DFT results

1. amorphous hydrogenated silicon carbide (a-SiC:H) containing 42 at.% hydrogen (Si₄₀C₄₄H₆₀ model), reaction Si-CH3 + H2S → Si-SH + CH4 of one molecule with one Si-CH3 bond, for cleavage of one typical Si–C bond of length 1.88 Å, Si center bound to 4 C, departing C bound to 3 H and 1 Si, angles at C of 106°, 108° and 120° to the bond: transition-state theory on r2SCAN+rVV10 (remark: not checked against measurements; the glass is a bond-switching model; no tunnelling or back reaction) log₁₀ A (pre-exponential factor A in s⁻¹, with zero-point correction, 25 °C) 13.4, decadic logarithm of the rate coefficient in s⁻¹ for a molecule in the site neighbouring the bond at 400 °C 0.8, log10 of the number of reactions per bond per second at 400 °C when equilibrated with the gas at 1 bar -11.8, log₁₀ A (pre-exponential factor A in s⁻¹, with zero-point correction, 400 °C) 13.4, decadic logarithm of the rate coefficient in s⁻¹ for a molecule in the site neighbouring the bond at 900 °C 6.2, log10 of the number of reactions per bond per second at 900 °C when equilibrated with the gas at 1 bar -4.4
2. Zn₂SiO₄ (amorphous), reaction Si-O + NH3 → Si-NH2 + H-O of one molecule with one Si-O bond, attack on Si with 4 O ligands, at one bond of length 1.6 Å selected for a low TS, leaving O attached to 1 Si and 1 Zn at 109° relative to the bond: transition-state theory on r2SCAN+rVV10 (remark: not checked against measurements; a learned potential made the glass; other bonds change too; includes the molecule's move from another atom, where it may react more easily; leaves out any barrier to the bond's final parting; no tunnelling or back reaction) log₁₀ A (pre-exponential factor A in s⁻¹, with zero-point correction, 25 °C) 14.0, log₁₀ A (pre-exponential factor A in s⁻¹, with zero-point correction, 400 °C) 13.4, log₁₀ A (pre-exponential factor A in s⁻¹, with zero-point correction, 900 °C) 13.3